Simulation summary

At the hybrid DFT (HSE06) level, CoPtNi2Si4 [Amm2] (Amm2 order with 50% unlike pairs) (remark: doubtful: it includes the strain energy of another functional's geometry) shows a total energy with respect to the I4mm configuration with 100% unlike-atom pairs of -24.46 meV per atom.